DFT results

Sn<sub>3</sub>S<sub>4</sub> (space group C2/m, no. 12) was studied in HSE, where its calculated smallest direct gap equals 0.74 eV and its calculated band gap with SOC equals 0.74 eV. Sc<sub>2</sub>O<sub>2</sub>S (space group P6<sub>3</sub>/mmc, no. 194) was studied in HSE, where its calculated smallest direct gap equals 3.77 eV. Within r2SCAN+U+rVV10, Ni<sub>2</sub>V<sub>4</sub>O<sub>9</sub> (space group C2/c, no. 15) is found to have a calculated smallest direct gap of 0.96 eV. Within HSE, Li<sub>3</sub>V<sub>5</sub>O<sub>8</sub> (space group R-3m, no. 166) is found to have a calculated smallest direct gap of 1.41 eV, a theoretical density of 4.57 g cm⁻³ and an energy above the lowest-energy combination of other phases of 3 meV atom⁻¹. BiSc(BO<sub>3</sub>)<sub>2</sub> (space group R-3, no. 148) was studied in HSE, where its calculated smallest direct gap equals 5.31 eV. Within HSE, In4As3P (space group P-43m) is found to have a calculated smallest direct gap of 0.66 eV. Ba<sub>3</sub>La<sub>4</sub>O<sub>9</sub> (space group R3, no. 146) was studied in HSE, where its calculated smallest direct gap equals 4.38 eV. Within HSE, KAg<sub>2</sub>Cl<sub>3</sub> (space group P-3m1, no. 164) is found to have a calculated smallest direct gap of 3.31 eV. wurtzite-derived Mg2SbN3 (space group Cmc21) was studied in r²SCAN, where its calculated smallest direct gap equals 1.98 eV. Within HSE, Sr2Sn (space group Pnma) is found to have a calculated smallest direct gap of 0.59 eV. Within HSE, CaB<sub>2</sub>C<sub>2</sub> (space group I4/mcm, no. 140) is found to have a calculated smallest direct gap of 1.69 eV. Li<sub>2</sub>SiSe<sub>3</sub> (space group Cmc2<sub>1</sub>, no. 36) was studied in HSE, where its calculated smallest direct gap equals 3.46 eV. LiAu4F5 (space group I4) was studied in HSE, where its calculated smallest direct gap equals 0.34 eV. CuMg<sub>2</sub>V<sub>2</sub>O<sub>8</sub> (space group P2<sub>1</sub>/c, no. 14) was studied in HSE, where its calculated smallest direct gap equals 3.74 eV. Within HSE, LiCaN (space group Pnma) is found to have a calculated smallest direct gap of 2.40 eV. Within HSE, SrBi<sub>2</sub>O<sub>6</sub> (space group P-31m, no. 162) is found to have a calculated smallest direct gap of 2.91 eV.